With r2SCAN+rVV10, we obtain for a Co monomer on Al(111) (remark: functionals disagree on its spin) a dTS(ad–Al), shortest, lowest-barrier hop of 2.39 Å, a zTS − z_top(clean) for the lowest-barrier hop of 1.69 Å and a size of the adatom's Hirshfeld spin moment at the activated state of the easiest hop of 1.95 μB.